DFT results

EAM (force field) predicts that ZrPtNi3Pd (Cc) has a modulus of rigidity (Hill average) of 56.06 GPa, an E_Hill of 153.4 GPa, a frequency of the highest optical mode at Γ in the computed cell of 381.9 cm⁻¹, an E − E(R3m ordering) of -4.839 meV atom⁻¹, a Hill-averaged Poisson ratio of 0.368 and an aggregate compressional wave velocity VP of 4.851 km/s.